Calculated properties

crystal; symmetry; system; theory; remark; E_f [eV]
Ta2O5; Pbam; neutral Cu interstitial, 28-atom cell, O-rich; SevenNet-l3i5+D3(BJ) (machine-learned potential); -; 1.61
Ti4GaAlC2 (titanium gallium aluminum carbide); No. 187; V_Ga^{0} center, pure-element reservoirs, 32-atom supercell; PBEsol; -; 2.88
HfNbO4; P-4m2; neutral Li interstitial, 24-atom cell, from the pure elements; PBE; -; 1.10
Bi2O2S; Fmmm; neutral Bi vacancy, 25-atom cell, from the pure elements; PBEsol; -; 4.94
Cd2Zn3S4Se; Cm; neutral Zn-on-Cd antisite (site 2 of 2), 30-atom cell, from the pure elements; MS2; doubtful: it includes the strain energy of another functional's geometry; -0.24
ScInSi2O7; No. 5; V_Si^{0} center, pure-element reservoirs, 33-atom supercell; r²SCAN; -; 15.67
rock-salt ScN; -; V_Sc^{0} center, in the scandium-rich limit, using a cell of 54 atoms; PBE; -; 9.09
InGa3O6; Cm; neutral O vacancy (site 1 of 6), 30-atom cell, from the pure elements; r²SCAN; -; 4.63
A15 Mo3Ge; No. 223; V_Ge^{0} center, in the molybdenum-rich limit, using a cell of 32 atoms; PET-OMat-S (machine-learned potential); -; 2.19
Cd3Zn3S5Se; No. 156; Zn_Cd^{0} center (site 3 of 3), pure-element reservoirs, 36-atom supercell; PBEsol; -; -0.46
beta-InCl; No. 63; H_i^{0} center, in the chlorine-rich limit, using a cell of 24 atoms; PET-MAD-S 1.6 (machine-learned potential); -; 1.42
InGaAl2O6 (indium gallium aluminum oxide); No. 8; V_O^{0} center (site 2 of 6), pure-element reservoirs, 30-atom supercell; PBE; -; 5.87
hexagonal Na3Bi; No. 194; V_Na^{0} center, in the bismuth-rich limit, using a cell of 24 atoms; PBEsol; doubtful; 0.46
InGa6As2Sb5; No. 160; As_i^{0} center, pure-element reservoirs, 42-atom supercell; r²SCAN; -; 2.22
TaAsBr; -; neutral Ta vacancy in a sheet, 36-atom cell, from the pure elements; r²SCAN; doubtful: it includes the strain energy of another functional's geometry; 1.08
Ge3Si5; P3m1; neutral Ge-on-Si antisite (site 3 of 5), 32-atom cell, Si-rich; LDA; -; -0.10